Computed values

We ran r2SCAN+rVV10 on Mo$_{2}$Ta (Fd-3m, No. 227) (lattice parameters set to TaCr$_{2}$ values) and found that its density of states within about 0.2 eV of the Fermi energy is 1.067 states/eV per atom. We ran r²SCAN on In$_{2}$La (P6/mmm, No. 191) (lattice parameters set to GdIn$_{2}$ values) and found that its density of states within about 0.2 eV of the Fermi energy is 0.580 states/eV per atom and its avg. Fermi velocity v$_{F}$ is 4.867 10⁵ m/s. When a sheet of PdNb2Te6 is calculated with rev-vdW-DF2, the density of states within about 0.2 eV of the Fermi energy is 0.281 states/eV per atom. When CuPt$_{5}$ (P-62m, No. 189) (sheared by +1.8% between the [0001] and [1-100] axes) is calculated with HSE, the density of states within about 0.2 eV of the Fermi energy is 1.192 states/eV per atom, the strain energy is 0.516 meV/atom and the τ is 0.566 GPa.